formula, symmetry, theory, result
AgAuCrO3, C2/c, PBE+U, cell length a 17.41 Å; lattice parameter b 7.204 Å; c lattice constant 5.226 Å; angle β between the conventional lattice vectors a and c 102.8 °
orthorhombic yttrium scandium indium nitride YScInN3, "Imm2, no. 44", PET-OMat-S (machine-learned potential), ΔE_f -1.1 eV atom⁻¹